Simulation summary

Within DFT-r2SCAN, Tl2BaCr2O8 (R-3m, rhombohedral) is found to have a mean Bader charge (Tl) of 0.87 e, a mean Bader charge (Ba) of 1.69 e, a mean Bader charge (Cr) of 2.16 e and a mean Bader charge (O) of -0.97 e. LiAcIr2Ga2 (P-3m1) was studied in DFT-r2SCAN, where its mean Bader basin volume (Li) equals 3.2 Å³, its mean Bader basin volume (Ac) equals 24.9 Å³, its mean Bader basin volume (Ir) equals 27.9 Å³ and its mean Bader basin volume (Ga) equals 15.4 Å³. HfMn2 (P63/mmc) was studied in DFT-r2SCAN, where its calculated band gap with spin-orbit coupling equals 0.00 eV. C15H18O3 (C2, monoclinic) was studied in r2SCAN+rVV10 shifted to the HSE06 gap, where its onset of direct absorption at 1 per μm equals 3.75 eV, its calculated onset above band gap equals 0.68 eV, its onset of direct absorption at 10 per μm equals 4.56 eV, its direct absorption at 589 nm equals 0.00 per μm and its efficiency of an ideal solar cell 0.5 μm thick by direct absorption equals 0.9 %. Na3Ti2VO6 (P-1, triclinic) was studied in r2SCAN+U, where its field gradient Vzz (V) equals 1.32 ×10²¹ V/m², its field gradient's asymmetry (V) equals 0.18, its quadrupole coupling size (V) equals 1.65 MHz and its highest NQR line (V) equals 0.353 MHz. Within DFT-r2SCAN, Y3Mg3IrCuZn (P-6) is found to have a volume of 21.6 Å³ per atom. Within DFT-r2SCAN, ZrZnSb2 (P4/mmm, tetragonal) is found to have a plasma frequency of 5.20 eV, a rms Fermi velocity of 8.29 ×10⁵ m/s, a resistivity times mean free path of 15.9 ×10⁻¹⁶ Ω m², a lowest plasma frequency of 4.73 eV, a highest plasma frequency of 6.03 eV and a resistivity times mean free path along best axis of 12.4 ×10⁻¹⁶ Ω m². Ba3Mn2PtO9 (R-3m) was studied in r2SCAN+U, where its energy above hull equals 7 meV/atom, its density equals 7.08 g/cm³ and its formation energy with spin-orbit coupling equals -2.299 eV/atom.